Simulation summary

crystal	symmetry	case	method	remark	result
Ba₃Mg₄La	P4/mmm	-	PET-OMAD-S (machine-learned potential)	-	ΔH_f -0.1 eV atom⁻¹
ordered Ga₀.₅Al₀.₅Sb₀.₂₅P₀.₇₅	Pm	-	r2SCAN	doubtful: it includes the strain energy of another functional's geometry	GaAlSb₂–GaAlP₂ mixing energy (R3m endmembers as reference) 52.11 meV/atom
Ti₂NbC₂N	I4mm	neutral missing Ti atom (v_Ti) (next to 2 C and 4 N), vs. pure elements, 30 atoms/cell	r2SCAN	-	defect formation energy 4.4 eV
MnCo₂Ni₄Pt	Fmm2	-	MACE-MPA-0 (machine-learned potential)	-	ΔH_f -0.1 eV atom⁻¹